a parallel bilayer of CdI2-type ZnI2 midway between AbC AbC and AbC BcA stacking (registry given bottom first, anions in caps) was studied in r2SCAN+rVV10 (remark: not checked against measurements), where its relative energy with respect to AbC AbC stacking equals 14.69 meV per unit cell and its interlayer gap Δz between the interfacial atomic planes equals 3.700 angstrom.
a two-layer SnSSe on ZrS2 heterostructure in the AbC CaB stacking, with Se-Sn-S sequence from the bottom in the top layer (stacking order: bottom → top, anions: uppercase, in-plane lattices: strained to match) was studied in DFT (LDA) (remark: not checked against measurements), where its relative energy with respect to AbC AbC stacking equals 68.31 meV per unit cell, its interlayer gap Δz between the interfacial atomic planes equals 3.442 angstrom and its potential step ΔV (upper minus lower vacuum) equals -74.6 mV.
Within optB86b-vdW, parallel bilayer CdCl2/SnSe2 with CdCl2 uppermost, stacked AbC CaB (stacking order: bottom → top, anions: uppercase, in-plane lattices: strained to match) (remark: not checked against measurements; sensitive to the choice of valence shells) is found to have a relative energy with respect to AbC AbC stacking of 66.08 meV per unit cell and an interlayer gap Δz between the interfacial atomic planes of 3.705 angstrom.